Within SevenNet-l3i5 (machine-learned potential), IrCo5 [C2/m] (remark: without LO-TO splitting) is found to have a maximum zone-center phonon frequency (no LO-TO splitting) of 306 cm^-1.
Within SevenNet-l3i5 (machine-learned potential), LaO2 [P4_2/mnm, tetragonal] is found to have a V/N of 16 Å³ per atom.